When the bond-breaking step CH3CH2I* → CH2CH2I* + hydrogen adatom on molybdenum (110) with a preadsorbed CH2CHCHCH2 density of 1.8 nm⁻² (1.12 nm² surface supercell) is calculated with harmonic transition-state theory on RPBE//rev-vdW-DF2 (remark: an adsorbed state may be short-lived; the layer has a lower arrangement that the search missed; the saddle is mainly another motion than the bond's breaking; further bonds break past the saddle), the log10 of the backward rate constant in s⁻¹ (300 °C, per site at unit coverages) is 11.2.